Within HSE06 on r2SCAN geometries, an O atom (bonded to 2 In and 2 Zn; 3.42 Å from the defect) at an O vacancy holding one H (charge +1; as H on metal; the missing O was bonded to 2 In and 1 Zn; nearest metals Zn at 1.9 Å, In at 1.9 Å, In at 2.1 Å, Zn at 3.4 Å and Zn at 3.5 Å) in In-Zn-O in the amorphous phase (In:Zn at. ratio 1:1) (remark: such values missed their lab check; a learned potential made the glass; the sign means little, as η is near 1) is found to have a ¹⁷O C_Q of 2.85 MHz.

Within HSE06-D3(BJ)//r2SCAN+rVV10, the reaction O-H* + Ru(tmm)(CO)3 → O-Ru(CO)3(tmm·H)* (Ru(tmm)(CO)3 = tricarbonyl(trimethylenemethane)ruthenium) at a full inhibitor layer of HCOOH (bound by HCOOH + OH* → CHO2* + H2O; 4.1 per nm²), less one molecule per cell, on non-crystalline SiO₂ with 4.1 surface OH groups per square nanometer (1.45 nm² cell) (remark: not checked against measurements; one patch of a glass that a learned potential made; the slab has a lower form) is found to have an energy of the transition state with respect to the separated reactants of 0.83 eV, a transition-state energy relative to the adsorbed state of 1.42 eV, an inhibitor-induced shift in transition-state energy (inhibited minus uninhibited surface, each at its best site) of 0.71 eV and an E(adsorbed products) − E(separated reactants) of 0.05 eV.